Simulation summary

Q: What does r2SCAN give for PdAu2Zn4 (space group #65)?
A: The enthalpy of formation is -0.3 eV/atom.

Q: What does r2SCAN give for BaIrZnIn (space group #160)?
A: The enthalpy of formation is -0.4 eV/atom.

Task: estimate the r2SCAN+U result for CsFe(SO4)2 (space group P-3m1).
Answer: enthalpy of formation -1.8 eV/atom

Task: estimate the r2SCAN+U result for Cs3SrV2F9 (space group #164).
Answer: enthalpy of formation -3.3 eV/atom

Task: estimate the r2SCAN result for YRh4In3 (space group #123).
Answer: enthalpy of formation -0.7 eV/atom

Task: estimate the r2SCAN+U result for LiTl3V2Cl9 (space group #12).
Answer: enthalpy of formation -1.5 eV/atom

Q: What does r2SCAN give for Y3Pd4P4 (space group #71)?
A: The enthalpy of formation is -1.2 eV/atom.

Q: What does r2SCAN give for K2(HF)4(HF2)F (space group P21/c)?
A: The enthalpy of formation is -2.1 eV/atom.